Calculated properties

| Compound | System | Method | Remark | Highest temperature of the ALD window (scanned from 50 to 400 °C) [°C] |
|---|---|---|---|---|
| thermal ALD of Rh on Rh(111) from Rh(MeCp)(chd), then O3, then H2 | doses: 10 Pa for 2 s then 100 Pa for 10 s then 100 Pa for 10 s, with 5 s purges, chd: 1,3-cyclohexadiene | a mean-field microkinetic model on rev-vdW-DF2 (worse than guessing on published processes) | this model missed its lab check; the model has no sink for the precursor's carbon, so any that stays limits growth; no sign that the precursor is stable; the precursor may go on decomposing, so the real window may end far lower; the film may be impure | 400 |
| AB-type thermal ALD process for NiSi₂ (A = Ni(Me-amd)2, B = Si₂H₆) on NiSi₂(111) with Si termination | doses: 10 Pa for 2 s then 100 Pa for 10 s, with 5 s purges, Me-amd: N,N'-dimethylacetamidinate | a mean-field microkinetic model on r2SCAN+rVV10//rev-vdW-DF2 (worse than guessing on published processes) | this model missed its lab check; growth from the precursor alone may be false; the precursor already loosens a ligand as it lands; the model has no sink for the precursor's carbon, so any that stays limits growth; no sign that the precursor is stable; saturation is unsure, as dense layers rebuild the surface | 175 |